Calculated properties

Q: What does GGA-PBEsol give for BaCuAs (P63/mmc)?
A: The product of λ and the phonons' mean square energy is 23 meV² and the logarithmic mean energy of the phonons that couple is 10.8 meV.

Q: What does r2SCAN+rVV10 give for Na5O2 (R-3m)?
A: The width of the clear window above the lowest plasmon is 0.14 eV, the width of the hyperbolic range of photon energy is 1.07 eV, the chroma C* is 6, the lightness L* is 49, the redness a* is -3 and the yellowness b* is -5.

Task: estimate the r2SCAN meta-GGA result for Zr2Ir (I4/mcm).
Answer: density 10.19 g/cm³, energy above competing phases 33 meV/atom, cohesive energy 6.90 eV/atom and states at Fermi level 0.97 per eV per atom

Q: What does r2SCAN meta-GGA give for BaNbCoAs2 (I-4m2)?
A: The largest atomic moment is 1.66 μB, the magnetisation is 0.00 T, the size of the spin polarisation at Fermi level is 0.0 % and the lead of parallel spins over the best other order is -96.9 meV per magnetic atom.

Q: What does r2SCAN meta-GGA give for Ti3TaIn2C2 (P3m1)?
A: The density is 7.96 g/cm³, the energy above competing phases is 2 meV/atom, the cohesive energy is 5.99 eV/atom and the states at Fermi level is 0.34 per eV per atom.

Task: estimate the r2SCAN, averaged at 300 K result for LiTaN2 (R-3m).
Answer: mean hole mass 0.84 mₑ

Task: estimate the r2SCAN+rVV10 result for V4WRu3 (Im-3m).
Answer: density 10.61 g/cm³, cohesive energy 6.31 eV/atom and states at Fermi level 0.93 per eV per atom

Q: What does r2SCAN meta-GGA give for VMnCo2 (Fm-3m)?
A: The energy of formation is -0.21 eV/atom.

Q: What does r2SCAN+rVV10 give for Cs2AlBS4 (P2/c)?
A: The volume is 28.0 Å³/atom.

Q: What does HSE06 hybrid DFT give for MgCl2 (P42/mnm)?
A: The computed band gap is 6.08 eV.
Experiment gives MgCl2 (R-3m) a band gap of 9.2 eV.

Task: estimate the rev-vdW-DF2 result for CaPbBr4 (P21212).
Answer: density 4.55 g/cm³ and energy above competing phases 25 meV/atom

Q: What does anisotropic Eliashberg theory in PBEsol give for Ra2AuHg (Fm-3m)?
A: The superconducting temperature by anisotropic Eliashberg theory is 1.7 K.